Calculated properties

orthorhombic GeSiTi (F222) by GGA-PBEsol → E<sub>form</sub> -0.57 eV atom⁻¹
tetragonal Mo<sub>8</sub>N<sub>5</sub> (P-4m2) by DFT-LDA (remark: doubtful: it includes the strain energy of another functional's geometry) → E<sub>form</sub> -0.58 eV atom⁻¹
monoclinic B<sub>4</sub>Fe<sub>3</sub>Pt (Pm) by GGA-PBEsol → E<sub>form</sub> -0.30 eV atom⁻¹
orthorhombic Co<sub>2</sub>MnNi (Pmma) by GGA-PBE → E<sub>form</sub> 0.03 eV atom⁻¹
trigonal CMoSiW (P3m1) by GGA-PBEsol → E<sub>form</sub> -0.11 eV atom⁻¹
hexagonal CMnMoN (P-6m2) by GGA-PBE (remark: doubtful: it includes the strain energy of another functional's geometry) → E<sub>form</sub> -0.16 eV atom⁻¹
hexagonal ordered Pd<sub>2</sub>Ge<sub>0.5</sub>Si<sub>0.5</sub> (P-6m2) by GGA-PBE → E<sub>form</sub> -0.44 eV atom⁻¹
Mg2Pt3Zn (R-3m) by MACE-MPA-0 (machine-learned potential) → E<sub>form</sub> -0.67 eV atom⁻¹